Simulation summary

[r2SCAN+rVV10] HfO2, tetragonal, S.G. P42/nmc, cation sites 12.5% Al and 12.5% Ta, stress-free, one quasi-random Hf24Al4Ta4O64 cell (remark: the tetragonal cell is distorted, and is tetragonal only on average): effective number of nearest neighbors of O = 2.9, average bond length of O = 2.059 Å
[r2SCAN+rVV10] Sn:Hf0.5Zr0.5O2, tetragonal P42/nmc, 6.25% cation-site substitution with 3.12% O-site vacancies that are not charge-compensated, stress-free, one quasi-random Hf15Zr15Sn2O62 cell: effective number of nearest neighbors of O = 3.3, average bond length of O = 2.140 Å
[r2SCAN+rVV10] Sb-doped orthorhombic Pbcn Hf0.5Zr0.5O2 with 6.25% of cation sites doped and charge-compensating O vacancies on 1.56% of O sites, stress-free, one quasi-random Hf15Zr15Sb2O63 cell: effective number of nearest neighbors of O = 2.9, average bond length of O = 2.090 Å
[r2SCAN+rVV10] polar orthorhombic (Pca21) Hf0.5Zr0.5O2 with Sc on 12.5% of the cation sites and compensating vacancies on 3.12% of the O sites, (111) film at -2% biaxial strain, one quasi-random Hf14Zr14Sc4O62 cell (remark: the polar phase is strongly distorted): effective number of nearest neighbors of O = 3.5, average bond length of O = 2.127 Å